We ran an optimally tuned hybrid (PBE-based) on ZnAlAsSe (space group No. 160) and found that its tuned amount of Fock exchange in the short range is 32.2 % and its WF spread Ω for the orbital used to tune the hybrid is 3.33 Å².
We ran an optimally tuned hybrid (PBE-based) on BaMg2O3 (space group No. 164) and found that its tuned amount of Fock exchange in the short range is 30.9 % and its WF spread Ω for the orbital used to tune the hybrid is 0.95 Å².
We ran an optimally tuned hybrid (PBE-based) on LaIn3S6 (space group No. 11) and found that its tuned amount of Fock exchange in the short range is 24.2 % and its WF spread Ω for the orbital used to tune the hybrid is 2.40 Å².
When La3AgSiS7 (space group P63) is calculated with an optimally tuned hybrid (PBE-based), the tuned amount of Fock exchange in the short range is 29.8 % and the WF spread Ω for the orbital used to tune the hybrid is 2.53 Å².